First-principles data

* wurtzite aluminium nitride in #186, pair made of hafnium incorporated on the aluminum sublattice and calcium incorporated on the aluminum sublattice, charge -1, spin 1/2, about C1 symmetry, nucleus: Al with 4 N at 1.81 to 1.90 Å, 3.29 Å from the atom with the most spin: r2SCAN on HSE06 geometries (remark: the isotropic part lacks core polarization) isotropic ²⁷Al hyperfine coupling a 35.9 MHz, axial ²⁷Al hyperfine coupling b (A∥ = a + 2b) 1.67 MHz
* bare Mo(110) slab, C atom (bonded to 3 H and Al, and to Mo of the surface) of intact adsorbed AlMe2(OiPr), coverage 0.89 per nm²: r2SCAN ΔSCF on r2SCAN+rVV10 geometries (remark: not checked against measurements; at best metastable, as a reacted form is lower) core-level C 1s binding-energy shift (relative to C bonded to 3 H and Al in gaseous AlMe2(OiPr), 1.95 Å from its heavy neighbour, after adding the adsorbate-free surface's work function) -1.47 eV, initial-state part of the C 1s shift (relative to C bonded to 3 H and Al in gaseous AlMe2(OiPr), 1.95 Å from its heavy neighbour, after adding the adsorbate-free surface's work function) 1.56 eV, final-state (screening) part of the C 1s shift (relative to C bonded to 3 H and Al in gaseous AlMe2(OiPr), 1.95 Å from its heavy neighbour, after adding the adsorbate-free surface's work function) -3.03 eV